Calculated properties

1. Mn2CoNi [P4/mmm, tetragonal]: DFT (PBE) formation energy 0.00 eV per atom
2. HfIBr2 [Amm2, orthorhombic]: HSEsol formation energy -1.33 eV per atom
3. KCrAs2Se7 [C2, monoclinic]: r2SCAN meta-GGA volume 29.9 Å³ per atom
4. NaMgN [P-421m]: r2SCAN meta-GGA electronic permittivity by r2SCAN 5.08